nitrogen substituting for oxygen in amorphous InGaZnO<sub>4</sub> with a low density of 5.53 g/cm³, on the oxygen site formerly bound to gallium at 1.86 Å, zinc at 1.94 Å and indium at 2.32 and 2.40 Å | r2SCAN (remark: a learned potential made the glass; not checked against measurements, and a related check on crystals missed; one site in one model) | reaction energy for filling the oxygen vacancy with ½N<sub>2</sub> (charge state 0 → -1, Fermi level at the CBM, negative if favorable) 0.38 eV | reaction energy for filling the oxygen vacancy with ½N<sub>2</sub> (charge state +2 → -1, Fermi level at the CBM, negative if favorable) 0.70 eV
Cl on O's site in amorphous In-Ga-Zn oxide (In:Ga:Zn = 1:3:6), at an O site originally bonded to Ga at 1.83 Å, Zn at 2.04 Å, In at 2.13 Å | HISS (remark: a learned potential made the glass; not checked against measurements; one site in one model) | reaction energy for filling the oxygen vacancy with ½Cl<sub>2</sub> (charge state 0 → +1, Fermi level at the CBM, negative if favorable) -2.63 eV | reaction energy for filling the oxygen vacancy with ½Cl<sub>2</sub> (charge state +2 → +1, Fermi level at the CBM, negative if favorable) -2.95 eV
N_O in a-Ga<sub>2</sub>O<sub>3</sub>, at an O site with original Ga–O bond lengths of 1.82, 1.84 and 1.89 Å | r2SCAN (remark: a learned potential made the glass; not checked against measurements, and a related check on crystals missed; one site in one model) | reaction energy for filling the oxygen vacancy with ½N<sub>2</sub> (charge state 0 → -1, Fermi level at the CBM, negative if favorable) -0.69 eV | reaction energy for filling the oxygen vacancy with ½N<sub>2</sub> (charge state +2 → -1, Fermi level at the CBM, negative if favorable) -1.54 eV